Simulation summary

We ran DFT (r2SCAN) on Cs2AgBiCl6 (space group I4/m) (remark: doubtful) and found that its hole effective mass m_h* harmonically averaged over directions is 0.416 mₑ.
When a Pt_Ni center in half-Heusler TiNiSb (1 in 8) is calculated with PBEsol+DMFT, the maximum PM-phase persistent d-shell moment is 0.377 μB and the maximum short-time (τ = 0) d-shell moment is 1.688 μB.
When a (100) slab of orthorhombic GaB₂P₃ (space group Imm2) (8.4 Å film) is calculated with N12, the E_vac − E_VBM is 5.29 eV.
When a neutral Al_S center (2-fold site) in tetragonal aluminum sulfide (space group I4₁md) (40-atom cell) is calculated with hybrid DFT (HSE06), the mean outward displacement of first-shell atoms from the defect site is 0.094 Å and the largest displacement of a host atom is 0.187 Å.
We ran DFT (PBEsol) on orthorhombic BaTeSeS (space group Pmm2) and found that its average volume per atom is 28.9 Å³ per atom.
When a (10-10) film of GdPdSb (about 8 Å thick, with Pt for the outermost Pd) is calculated with HSE03, the magnetic moment per atom is 2.42 Bohr magnetons per atom.
When a neutral V_Pd center in cubic MgRhPdGa (space group F-43m) (32-atom cell) is calculated with DFT (LDA), the electronic DOS in a window of about ±0.4 eV centered on the Fermi energy is 0.367 states/eV per atom.
We ran hybrid DFT (HSE06) on a (100)-oriented film of AgAl (about 9 Å thick ({110} on the underlying cubic axes)) and found that its calculated band gap is 0.00 eV.
We ran DFT (PBEsol) on a Te_Cu center (site 2 of 2) in enargite Cu₃AsS₄ (1 in 12) and found that its unit-cell edge length a is 7.464 Å, its cell length b is 6.382 Å, its c is 6.191 Å, its average distance from the dopant site to its 4 nearest neighbors is 2.715 Å and its per-atom volume change ΔV/V_0 is 4.098 %.
We ran rev-vdW-DF2 on a neutral In vacancy (site 2 of 2) in Pd12In3Sb (space group P4/mmm) (32-atom cell) and found that its electronic DOS in a window of about ±0.4 eV centered on the Fermi energy is 0.757 states/eV per atom.
We ran PBEsol+DMFT on the (010) surface of ScNbO4 (space group C2/c) (10.5 Å film) and found that its maximum PM-phase persistent d-shell moment is 0.041 μB and its maximum short-time (τ = 0) d-shell moment is 1.382 μB.
We ran hybrid DFT (HSE06) on the (100) surface of Ba2TaS2Se2 (space group I4/mmm) (7.2 Å film) (remark: doubtful) and found that its workfunction is 3.04 eV.
We ran HSE06+D3 on P4Se3S3 (space group P21) and found that its mixing energy relative to P₂S₃ and P₂Se₃ in the P21/c structure is 3.266 meV atom⁻¹.
We ran MACE-MPA-0 (machine-learned potential) on rhombohedral Mg₅ZnS₅Se (space group R3) and found that its G_Hill is 19.99 GPa, its polycrystalline Young's modulus (Hill) is 53.40 GPa, its elastic stiffness c11 is 83.28 GPa, its elastic stiffness c12 is 45.94 GPa, its elastic stiffness c13 is 38.21 GPa and its elastic stiffness c33 is 78.46 GPa.
When a (10-11) slab of hexagonal HfCo₆Si₆ (space group P6/mmm) (7.3 Å film) is calculated with PET-OMat-S (machine-learned potential), the surface energy σ is 1.98 J/m^2.
We ran DFT (r2SCAN) on a neutral V_In center in tetragonal Ti₂WIn (space group P4/mmm) (32-atom cell, from the pure elements) and found that its formation enthalpy is 2.73 eV.